DFT results

According to PBEsol+U+V (U and V by linear response), MnTcO$_3$ (R3c) (element: Tc) has a largest moment of an atom by PBEsol+U+V of 4.13 μB.

At the PBEsol+U+V (U and V by linear response) level, K$_2$MnF$_5$ (P4/mmm) (element: Mn) shows a largest moment of an atom by PBEsol+U+V of 3.23 μB.

At the PBEsol+U+V (U and V by linear response) level, VPS3 (R-3) (element: V) shows a largest moment of an atom by PBEsol+U+V of 2.46 μB.

At the PBEsol+U+V (U and V by linear response) level, K$_2$CoPdF$_6$ (P4/m) (element: Pd) shows a largest moment of an atom by PBEsol+U+V of 2.59 μB.

According to PBEsol+U+V (U and V by linear response), Li$_3$Ni$_2$RuO$_6$ (C2) (element: Ru) has a largest moment of an atom by PBEsol+U+V of 1.68 μB.

At the PBEsol+U+V (U and V by linear response) level, RbPdCrF$_6$ (F$\bar{4}$3m) (element: Pd) shows a largest moment of an atom by PBEsol+U+V of 2.47 μB.

According to PBEsol+U+V (U and V by linear response), MnMo$_2$O$_4$ (I4$_1$/amd) (element: Mo) has a largest moment of an atom by PBEsol+U+V of 4.09 μB.

At the PBEsol+U+V (U and V by linear response) level, Ca$_2$CrVO$_6$ (Ima2) (element: Cr) shows a largest moment of an atom by PBEsol+U+V of 2.39 μB.

At the PBEsol+U+V (U and V by linear response) level, NaMnCl3 (R-3) (element: Mn) shows a largest moment of an atom by PBEsol+U+V of 4.50 μB.

At the PBEsol+U+V (U and V by linear response) level, Mn$_2$CrF$_6$ (P4$_2$/mnm) (element: Cr) shows a largest moment of an atom by PBEsol+U+V of 4.20 μB.

At the PBEsol+U+V (U and V by linear response) level, La2CrO2I4 (P21/m) (element: Cr) shows a largest moment of an atom by PBEsol+U+V of 3.83 μB.

According to PBEsol+U+V (U and V by linear response), rhombohedral FeF$_3$ (R$\bar{3}$c) has a largest moment of an atom by PBEsol+U+V of 3.98 μB.

According to PBEsol+U+V (U and V by linear response), Na2CaMnCl6 (R-3) (element: Mn) has a largest moment of an atom by PBEsol+U+V of 4.53 μB.

At the PBEsol+U+V (U and V by linear response) level, MnCrSe$_2$Br (Pnma) (element: Cr) shows a largest moment of an atom by PBEsol+U+V of 4.51 μB.

According to PBEsol+U+V (U and V by linear response), Co$_3$CrI$_8$ (Cc) (element: Cr) has a largest moment of an atom by PBEsol+U+V of 3.77 μB.

According to PBEsol+U+V (U and V by linear response), LiMn$_2$Cr$_3$O$_8$ (R3m) (element: Mn) has a largest moment of an atom by PBEsol+U+V of 4.00 μB.

According to PBEsol+U+V (U and V by linear response), Co2(PO4)F (I41/amd) (element: Co) has a largest moment of an atom by PBEsol+U+V of 2.63 μB.

According to PBEsol+U+V (U and V by linear response), BaMn$_3$O$_4$ (I$\bar{4}$2m) (element: Mn) has a largest moment of an atom by PBEsol+U+V of 4.07 μB.

At the PBEsol+U+V (U and V by linear response) level, NiFeO(PO4) (C2/c) (element: Ni) shows a largest moment of an atom by PBEsol+U+V of 3.91 μB.

At the PBEsol+U+V (U and V by linear response) level, NiReF6 (I4/m) (element: Ni) shows a largest moment of an atom by PBEsol+U+V of 1.76 μB.

According to PBEsol+U+V (U and V by linear response), SrCuO2 (P42/mmc) (element: Cu) has a largest moment of an atom by PBEsol+U+V of 0.59 μB.

At the PBEsol+U+V (U and V by linear response) level, Fe$_2$VS$_4$ (Cc) (element: Fe) shows a largest moment of an atom by PBEsol+U+V of 3.72 μB.

At the PBEsol+U+V (U and V by linear response) level, Sr$_2$CuO$_2$Cl$_2$ (I4/mmm) (element: Cu) shows a largest moment of an atom by PBEsol+U+V of 0.65 μB.

At the PBEsol+U+V (U and V by linear response) level, Mn$_3$Sb$_2$S$_6$ (C2) (element: Mn) shows a largest moment of an atom by PBEsol+U+V of 4.30 μB.

According to PBEsol+U+V (U and V by linear response), NaZr2VF11 (C2/m) (element: V) has a largest moment of an atom by PBEsol+U+V of 2.26 μB.

According to PBEsol+U+V (U and V by linear response), Fe$_2$TiO$_5$ (Cc) (element: Fe) has a largest moment of an atom by PBEsol+U+V of 3.91 μB.